Computed values

We ran PBEsol on Ga3InAs4 (strain: +1%) and found that its energy above the parent binary compounds is 17.3 meV per atom. We ran PBEsol on GaInAs2 (strain: −1.5%) and found that its energy above the parent binary compounds is 20.0 meV per atom. We ran PBEsol on 16 µm of 2H-Al2GaInN4, doped to 2e15 cm⁻³ and found that its energy above the parent binary compounds is 67.5 meV per atom. We ran PBEsol on Al2In2As3Sb with a thickness of 1 µm and a doping concentration of 1 × 10¹⁵ cm⁻³ and found that its energy above the parent binary compounds is 56.6 meV per atom.